First-principles data

## Pt₅Cu₂Ga (Pbam), (100) facet, 5.4 Å thick
HISS results
electronic density of states near the Fermi level (within about 0.2 eV): 0.469 states/eV per atom